Computed values

1. monoclinic C₄H₅N₂O₃P [P2₁/c], at a pressure of 3 GPa: AK13 mean electron effective mass 3.76 electron masses
2. orthorhombic SnCl₃Br [Pmn2₁]: HSE06+D3 mean electron effective mass 0.88 electron masses
3. hexagonal magnesium gallium nitride Mg₃GaN₃ [P6₃/mmc]: PBEsol (remark: doubtful: the gap is so narrow that the bands may be inverted) mean electron effective mass 0.13 electron masses
4. chalcopyrite magnesium silicon diphosphide, -3% axial strain in the [110] direction: MS-B86bl mean electron effective mass 0.35 electron masses
5. AgInSe2 [P42/m]: PBEsol (remark: doubtful: it relaxed to a cell whose proportions differ from the given one's by over 8%) mean electron effective mass 0.40 electron masses
6. hexagonal CaMgPH [P6₃mc]: PBEsol mean electron effective mass 0.55 electron masses
7. tetragonal cesium copper phosphide CsCu₂P [I4₁/amd], at a pressure of 1 GPa: r²SCAN mean electron effective mass 0.39 electron masses
8. Hf3ZrO8 [P-4m2], -1% biaxial strain in the (001) plane: vdW-DF-C09 mean electron effective mass 1.02 electron masses
9. rhombohedral LaCsSeTe [R3m]: BLYP mean electron effective mass 0.76 electron masses
10. orthorhombic SiCl₂F₃I [Cmce], at a pressure of 1 GPa: r2SCAN+D3(BJ) mean electron effective mass 1.58 electron masses
11. orthorhombic trilead tetraoxide [Pbam], +1% axial strain in the [100] direction: PBEsol mean electron effective mass 0.55 electron masses
12. Ca2Cu2ZnO2S2 [I4/mmm]: PBEsol mean electron effective mass 0.23 electron masses
13. cubic tin titanium bromide SnTiBr₆ [Fm3̄m]: LDA (remark: doubtful) mean electron effective mass 1.89 electron masses
14. C6H14P4O4Te2 [P-1], -2.4% biaxial strain in the (001) plane: HSE06+D3(BJ) mean electron effective mass 0.74 electron masses
15. orthorhombic Ag₂ZnGeS₂Se₂ [Fmm2]: r²SCAN mean electron effective mass 0.11 electron masses
16. tetragonal tin zinc selenide SnZn₄Se₅ [I4̄m2]: r²SCAN (remark: doubtful) mean electron effective mass 0.51 electron masses
17. InGaAl3Sb5 [Cm], -0.8% biaxial strain in the (001) plane: r2SCAN+rVV10 mean electron effective mass 0.17 electron masses
18. fcc argon, at a pressure of 6 GPa: r2SCAN+D3(BJ) mean electron effective mass 0.46 electron masses [expt.: Ar (solid, Fm-3m) at ambient pressure: electron mass 0.5 m_e (from Wannier series of Xe impurity, impurity exciton spectra)]
19. monoclinic C₆H₆N₂OTe₂ [P2₁]: r2SCAN+D3(BJ) (remark: doubtful) mean electron effective mass 6.89 electron masses
20. CsKZnPb [Ama2]: PBEsol mean electron effective mass 0.15 electron masses
21. rhombohedral ordered RhSbSe₀.₂₅S₀.₇₅ [R3], ε_biax = +3% in the (0001) plane: LDA (remark: doubtful) mean electron effective mass 0.34 electron masses
22. hexagonal MgHCl [P6₃/mmc], ε_biax = +0.75% in the (112̄0) plane: PBEsol mean electron effective mass 0.41 electron masses
23. orthorhombic barium zinc oxide Ba₂ZnO₃ [Immm], +2% axial strain in the [100] direction: PBEsol+D3(BJ) mean electron effective mass 0.56 electron masses
24. orthorhombic Ga₄BAs₂Sb₃ [Imm2]: r2SCAN-L mean electron effective mass 0.04 electron masses